Calculated properties

With r2SCAN, we obtain for V on In's site in ZnInGaO4 in R3m (ordered model, charge +2) a distance from V to O (the 3 nearest O) of 1.79 Å, a stretching force constant between V and O (the 3 nearest O) of 12.8 eV/Å², a distance from V to O (the 4th to 6th nearest O) of 2.12 Å and a stretching force constant between V and O (the 4th to 6th nearest O) of -1.5 eV/Å².